MoSSe, 2D sheet by PW91 (remark: doubtful) -> ionization energy 5.3 eV
wurtzite AlAs [P63mc], (10-10) surface, 10.5 Å film by rSCAN -> ionization energy 5.6 eV; vs measured: AlAs (F-43m): ionisation energy = 6 eV